First-principles data

formula; system; functional; remark; result
polar o-phase (Pca21) HfO₂ (111) film with 2 layers of metal ions and vacuum on both sides; [001] polar axis, 1×2 in-plane cell, O²⁻ excess on the positive side and deficit on the negative side of 1 each per 90 Å² cell, sides defined by the as-cut polarization; r²SCAN on r²SCAN+rVV10 geometries; "not checked against measurements; the film left that phase as it relaxed, and what it became depends on the search"; "slab energy in excess of the bulk crystal divided by the total area of both surfaces 1.353 J/m2; energy above the bulk monoclinic (P21/c) polymorph 1010.1 meV per cation; reaction energy per pair of charges placed on the surfaces, relative to the clean slab (negative if favourable) -0.106 eV; vacuum level of the positively polarized surface relative to the negatively polarized surface -0.49 eV"
polar o-phase (Pca21) Hf₀.₅Zr₀.₅O₂ (011) film with 8 layers of metal ions and vacuum on both sides; polar axis c, Hf and Zr in alternate planes, with 1 × (O²⁻ added on the positive face and O²⁻ taken off on the negative face) per 37 Å² cell; one-shot HSE06 on r²SCAN+rVV10 orbitals and geometries; "not checked against measurements; includes the effect of the field from its faces' net charge; it may have no barrier to the lower form; only metastable"; "slab energy in excess of the bulk crystal divided by the total area of both surfaces 1.679 J/m2; energy above the bulk monoclinic (P21/c) polymorph 557.2 meV per cation"
polar o-phase (Pca21) ZrO₂ (101) film with 8 layers of metal ions and vacuum on both sides; polar axis along c, 1 NH₃ adsorbed on each surface per 37 Å² cell; one-shot HSE06 on r²SCAN+rVV10 orbitals and geometries; "not checked against measurements; includes the effect of the field from its faces' net charge; it may have no barrier to the lower form; only metastable"; "slab energy in excess of the bulk crystal and free NH₃ at 0 K, divided by the total area of both surfaces 1.170 J/m2; total energy referenced to the bulk monoclinic (P21/c) crystal and isolated NH₃ molecules at T = 0 K 400.9 meV per cation; [E(slab + n NH₃) − E(bare slab) − n E(NH₃)]/n -1.412 eV"